Task: estimate the DFT (r2SCAN) result for a Si dangling bond (backed by two C and one N) near the interface of nitrided SiO2 on 4H-SiC(11-20) (0.6 Å into the 4H-SiC from interface 1, total charge 0, reaction: Si• + H2O → Si-OH + H) (remark: one path at one site in one model; the bonds that change differ from those named; not checked against measurements).
Answer: transition-state energy, ETS, with the bare neutral dangling bond and H₂O in the gas phase as the energy zero 0.60 eV and ΔEFS vs. DB⁰ + H₂O(g) -0.28 eV